Q: What does TASK give for H interstitial near the interface between Al₂O₃ and As-terminated GaAs(001) (8.8 Å into the GaAs from interface 1, the upper As-terminated (001) face of GaAs against Al2O3, bonded to 1 As + 1 Ga at charge +1, bonded to 1 Ga at charge -1) (remark: one site in one model; a metastable level in HSE06; the same calculation in HSE06 missed its lab check)?
A: The transition level above valence band of GaAs (+1/0) is 1.21 eV and the transition level above valence band of GaAs (0/-1) is 0.24 eV.

Q: What does r2SCAN give for a Ga atom (bonded to 4 O; to 5 O without the defect; 2.10 Å from the defect) at an O vacancy (charge 0; the missing O was bonded to 3 Ga; nearest metals Ga at 2.1 Å, Ga at 2.1 Å, Ga at 2.3 Å, Ga at 3.0 Å and Ga at 3.2 Å) in amorphous Ga2O3 (remark: such values missed their lab check; a learned potential made the glass)?
A: The quadrupole coupling C_Q of ⁷¹Ga is 16.6 MHz and the field-gradient asymmetry η is 0.25.